Computed values

Task: estimate the HISS + one-dimensional multiphonon theory with HSE06 coupling result for a Cr_Ti center in rutile titania (P4_2/mnm) (M_tot = 1 μ_B at q = +1, M_tot = 2 μ_B at q = 0) (remark: depends on the cell's size; the host also self-traps holes; other routes probably dominate; such values missed their lab check badly, and real capture can be far faster).
Answer: direct NMP hole capture cross section, 300 K, charge state 0 4.1e-18 cm²

Task: estimate the r2SCAN + one-dimensional multiphonon theory with HSE06 coupling result for Si on C's site next to interstitial H in 4H-SiC (P63mc) (on the quasi-cubic site of C, net spin 1 μB at charge 0 and 0 μB at charge -1, in a metastable form at charge 0) (remark: one charge is never the lowest (negative U); other routes probably dominate; such values missed their lab check badly, and real capture can be far faster).
Answer: direct MPE electron capture cross section at 300 K (initial charge 0) 6.6e-22 cm² and direct NMP hole capture cross section, 300 K, charge state -1 1.9e-18 cm²

Q: What does DD-r2SCAN + one-dimensional multiphonon theory with HSE06 coupling give for a V_In-Ti_In pair in bixbyite indium sesquioxide (at In sites with 6 O neighbors (average 2.18 Å) and 6 O neighbors (average 2.19 Å), spin moment 1 μB in the +1 charge state and 0 μB in the 0 charge state) (remark: one charge is never the lowest (negative U); other routes probably dominate; such values missed their lab check badly, and real capture can be far faster)?
A: The direct MPE electron capture cross section at 300 K (initial charge +1) is 5.5e-17 cm².

Q: What does r2SCAN + one-dimensional multiphonon theory with HSE06 coupling give for a V_O-S_O pair in beta-gallia (C2/m) (first O site 3-coordinate by Ga, mean 1.91 Å, second O site 3-coordinate by Ga, mean 1.87 Å, spin-only moments 1 μB (charge +1) and 0 μB (charge 0), charge +1 in a higher-lying local minimum) (remark: one charge is never the lowest (negative U); the host also self-traps holes; from an extrapolated curve; near or past the s-wave limit, so it only shows fast capture; depends on where the coupling is taken; such values missed their lab check badly, and real capture can be far faster)?
A: The direct NMP hole capture cross section, 300 K, charge state 0 is 1.3e-14 cm².

Task: estimate the HISS + one-dimensional multiphonon theory with HSE06 coupling result for C on N's site next to a vacancy of N in beta-Si3N4 (P63/m) (on the N site with 3 Si neighbours at a mean 1.73 Å and the N site with 3 Si neighbours at a mean 1.74 Å, net spin 0 μB at charge +2 and 1 μB at charge +1, in a metastable form at charge +1) (remark: one charge is never the lowest (negative U); such values missed their lab check badly, and real capture can be far faster).
Answer: direct NMP hole capture cross section, 300 K, charge state +1 4.3e-18 cm²

Task: estimate the HISS + one-dimensional multiphonon theory with HSE06 coupling result for a V_O-V_O pair in hafnium zirconate (Pc) (O site with Hf×2, Zr×1 at ⟨d⟩ = 2.11 Å plus O site with Hf×2, Zr×2 at ⟨d⟩ = 2.19 Å, spin moment 0 μB at q = +2, 1 μB at q = +1) (remark: a lower electronic state was found; from an extrapolated curve; such values missed their lab check badly, and real capture can be far faster).
Answer: direct MPE electron capture cross section at 300 K (initial charge +2) 7.5e-15 cm²

Q: What does HSE06 + one-dimensional multiphonon theory give for a Sn_Zr center in monoclinic zirconium oxide (P2_1/c) (M_tot = 0 μ_B at q = 0, M_tot = 1 μ_B at q = -1) (remark: one charge is never the lowest (negative U); from an extrapolated curve; near or past the s-wave limit, so it only shows fast capture; such values missed their lab check badly, and real capture can be far faster)?
A: The direct MPE electron capture cross section at 300 K (initial charge 0) is 6.3e-14 cm², the direct MPE electron capture cross section at 150 K (initial charge 0) is 9e-14 cm², the direct MPE electron capture cross section at 450 K (initial charge 0) is 5.1e-14 cm², the C_n (300 K, direct multiphonon capture, defect charge q = 0 before capture) is 4.2e-07 cm³/s and the thermal activation energy of σ_n near 300 K, electron capture at q = 0 is -0.01 eV.

Task: estimate the HISS + one-dimensional multiphonon theory with HSE06 coupling result for a F_i-C_Si pair in elemental silicon (M_tot = 1 μ_B at q = 0, M_tot = 0 μ_B at q = -1, metastable state at q = -1) (remark: one charge is never the lowest (negative U); one charge would lose its carrier to a band; such values missed their lab check badly, and real capture can be far faster).
Answer: direct MPE electron capture cross section at 300 K (initial charge 0) 3.1e-17 cm²